Formula & Symmetry & Case & Method & Remark & A(⁹¹Zr) principal value (smallest in magnitude) [MHz] & Zirconium-91 principal hyperfine coupling (intermediate in magnitude) [MHz] & Largest-magnitude principal value of the ⁹¹Zr hyperfine tensor [MHz] \\
\hline
m-ZrO₂ & - & nearest-neighbor N(O)–F(O) pair, charge -1, spin 1/2, on the O site with 4 Zr at a mean 2.21 Å and the O site with 3 Zr at a mean 2.09 Å, about C1 symmetry, nucleus: Zr with 6 O at 2.10 to 2.30 Å and 1 F at 2.18 Å, with the most spin & HSE06 hybrid DFT & hardly checked against measurements for such a metal; much of the isotropic part may be the PAW potential's error; the isotropic part is numerically unsure by about 3 MHz; the orbital term is left out, and may be large; the isotropic part lacks core polarization & 30.9 & 57.1 & 68.9 \\
tetragonal ZrSiO₄ & I4₁/amd & N(O), charge +2, spin 1/2, about C1 symmetry, nucleus: Zr with 7 O at 2.02 to 2.45 Å and 1 N at 2.21 Å, 2.21 Å from the atom with the most spin & HSE06 hybrid DFT & a lower, rearranged state exists; the isotropic part is numerically unsure by about 3 MHz; the isotropic part lacks core polarization & 5.17 & 6.78 & 7.84 \\
ordered Hf₀.₅Zr₀.₅O₂ & Pc & nearest-neighbor Si(Hf)–Si(Hf) pair, polar orthorhombic phase, Hf and Zr in alternate (001) planes, charge -1, spin 1/2, about C1 symmetry, nucleus: Zr with 8 O at 2.15 to 2.62 Å, with the most spin & HSE06 hybrid DFT & hardly checked against measurements for such a metal; this charge is never the stable one; much of the isotropic part may be the PAW potential's error; the isotropic part is numerically unsure by about 3 MHz; the orbital term is left out, and may be large; the isotropic part lacks core polarization & 77.8 & 131 & 147 \\
cubic Y₂O₃ & Ia3̄ & nearest-neighbor Hᵢ–Zr(Y) pair, charge -1, spin 1/2, on the Y site with 6 O at a mean 2.28 Å, about C1 symmetry, nucleus: Zr with 6 O at 2.15 to 2.26 Å, part of the defect and with the most spin & HSE06 hybrid DFT & hardly checked against measurements for such a metal; much of the isotropic part may be the PAW potential's error; the isotropic part is numerically unsure by about 3 MHz; the orbital term is left out, and may be large; the isotropic part lacks core polarization & -49.5 & -51.5 & -80.3 \\